VTe2 [P-3m1]; LDA (VWN); N(E) within ~0.2 eV of E_F: 0.941 states/eV per atom; mean Fermi speed: 1.967 10⁵ m/s; spin polarization ratio near the Fermi energy: 50.60 %; max. atomic spin moment m_s: 1.152 μ_B
Pt7Au [Fm-3m]; EAM (force field); wavenumber of the lowest-lying optical phonon at the Brillouin zone centre (negative if imaginary): 61.46 cm⁻¹
V3InO6 [R3]; DFT-r2SCAN; computed E_gap: 0.0 eV
Sn2TiS2Se4 [P3m1]; HISS; computed E_gap: 1.2 eV